DFT results

Within transition-state theory on PBEsol with r2SCAN+rVV10's prefactor, a single Al adatom on the Al_0.75Cu_0.25 surface alloy on Al(111) (alloyed in the top layer only) (remark: not checked against measurements; the added element's arrangement is assumed; the prefactor is assumed, and may be tenfold off) is found to have a rate per path of exchange with a surface atom (25 °C) of 1.5e+07 s⁻¹, a rate per path of exchange with a surface atom (100 °C) of 2e+08 s⁻¹, a rate per path of exchange with a surface atom (250 °C) of 4.1e+09 s⁻¹ and a rate per path of exchange with a surface atom (400 °C) of 2.2e+10 s⁻¹. a single Ta adatom on Pd(100) was studied in transition-state theory on r2SCAN+rVV10 with PBEsol's prefactor (remark: this method missed its lab check on barriers; the adatom is metastable, as it's lower once it enters or rearranges the surface; the slab's magnetism may be an artefact; the prefactor is assumed, and may be tenfold off; only a scale, as the barrier is under 3 kT), where its rate per path of exchange with a surface atom (400 °C) equals 1.7e+11 s⁻¹. Within transition-state theory on r2SCAN+rVV10, a single W adatom on the W_0.75Ag_0.25 surface alloy on W(110) (alloyed in the top layer only) (remark: not checked against measurements; the added element's arrangement is assumed; the prefactor is assumed, and may be tenfold off) is found to have a rate per path of exchange with a surface atom (25 °C) of 6e-20 s⁻¹, a rate per path of exchange with a surface atom (100 °C) of 2e-13 s⁻¹, a rate per path of exchange with a surface atom (250 °C) of 6.2e-06 s⁻¹ and a rate per path of exchange with a surface atom (400 °C) of 0.093 s⁻¹. a Si adatom on Ta(100) was studied in transition-state theory on r2SCAN+rVV10 (remark: this method missed its lab check on barriers; the prefactor is assumed, and may be tenfold off), where its rate per path of exchange with a surface atom (25 °C) equals 2e-31 s⁻¹, its rate per path of exchange with a surface atom (100 °C) equals 1.2e-22 s⁻¹, its rate per path of exchange with a surface atom (250 °C) equals 1.1e-12 s⁻¹ and its rate per path of exchange with a surface atom (400 °C) equals 3.9e-07 s⁻¹. Within transition-state theory on r2SCAN+rVV10, one Mn atom adsorbed on the Au(111) slab with an applied equibiaxial tensile strain of 1.5% (remark: not checked against measurements; the prefactor is assumed, and may be tenfold off) is found to have a rate per path of exchange with a surface atom (25 °C) of 8200 s⁻¹, a rate per path of exchange with a surface atom (100 °C) of 420000 s⁻¹, a rate per path of exchange with a surface atom (250 °C) of 3.8e+07 s⁻¹ and a rate per path of exchange with a surface atom (400 °C) of 4.6e+08 s⁻¹. a single W adatom on Cu(100) with Ru in a quarter of its top layer was studied in transition-state theory on PBEsol (remark: not checked against measurements; a lower site may have been missed; the adatom is metastable, as it's lower once it enters or rearranges the surface; the added element's arrangement is assumed; the prefactor is assumed, and may be tenfold off), where its rate per path of exchange with a surface atom (25 °C) equals 8.5e+06 s⁻¹, its rate per path of exchange with a surface atom (100 °C) equals 1.6e+08 s⁻¹, its rate per path of exchange with a surface atom (250 °C) equals 5e+09 s⁻¹ and its rate per path of exchange with a surface atom (400 °C) equals 3.5e+10 s⁻¹. a single Ga adatom on Ni(100) was studied in transition-state theory on RPBE (remark: the same calculation in r2SCAN+rVV10 missed its lab check on barriers; the prefactor is assumed, and may be tenfold off), where its rate per path of exchange with a surface atom (25 °C) equals 0.00025 s⁻¹, its rate per path of exchange with a surface atom (100 °C) equals 0.47 s⁻¹, its rate per path of exchange with a surface atom (250 °C) equals 2500 s⁻¹ and its rate per path of exchange with a surface atom (400 °C) equals 290000 s⁻¹. Within transition-state theory on RPBE with r2SCAN+rVV10's prefactor, a Co adatom on Ag(100) (remark: the same calculation in r2SCAN+rVV10 missed its lab check on barriers; the prefactor is assumed, and may be tenfold off) is found to have a rate per path of exchange with a surface atom (25 °C) of 1.9e+07 s⁻¹, a rate per path of exchange with a surface atom (100 °C) of 2.2e+08 s⁻¹, a rate per path of exchange with a surface atom (250 °C) of 3.6e+09 s⁻¹ and a rate per path of exchange with a surface atom (400 °C) of 1.7e+10 s⁻¹. Within transition-state theory on RPBE, a Co adatom on Fe(100) (remark: the same calculation in r2SCAN+rVV10 missed its lab check on barriers; the prefactor is assumed, and may be tenfold off) is found to have a rate per path of exchange with a surface atom (25 °C) of 5.1e-05 s⁻¹, a rate per path of exchange with a surface atom (100 °C) of 0.13 s⁻¹, a rate per path of exchange with a surface atom (250 °C) of 980 s⁻¹ and a rate per path of exchange with a surface atom (400 °C) of 140000 s⁻¹. a single Si adatom on Rh(110) was studied in transition-state theory on PBEsol (remark: the same calculation in r2SCAN+rVV10 missed its lab check on barriers; the prefactor is assumed, and may be tenfold off), where its rate per path of exchange with a surface atom (25 °C) equals 11 s⁻¹, its rate per path of exchange with a surface atom (100 °C) equals 2200 s⁻¹, its rate per path of exchange with a surface atom (250 °C) equals 920000 s⁻¹ and its rate per path of exchange with a surface atom (400 °C) equals 2.6e+07 s⁻¹. Within transition-state theory on RPBE with r2SCAN+rVV10's prefactor, a single Ti adatom on Ir(100) (remark: the same calculation in r2SCAN+rVV10 missed its lab check on barriers; the prefactor is assumed, and may be tenfold off) is found to have a rate per path of exchange with a surface atom (25 °C) of 1.3e-11 s⁻¹, a rate per path of exchange with a surface atom (100 °C) of 6.5e-07 s⁻¹, a rate per path of exchange with a surface atom (250 °C) of 0.15 s⁻¹ and a rate per path of exchange with a surface atom (400 °C) of 140 s⁻¹. a single Ru adatom on the Ru_0.75Sb_0.25 surface alloy on Ru(0001) (alloyed in the top layer only) was studied in transition-state theory on PBEsol (remark: not checked against measurements; functionals disagree on its spin; the added element's arrangement is assumed; the prefactor is assumed, and may be tenfold off), where its rate per path of exchange with a surface atom (25 °C) equals 0.76 s⁻¹, its rate per path of exchange with a surface atom (100 °C) equals 250 s⁻¹, its rate per path of exchange with a surface atom (250 °C) equals 180000 s⁻¹ and its rate per path of exchange with a surface atom (400 °C) equals 7.1e+06 s⁻¹.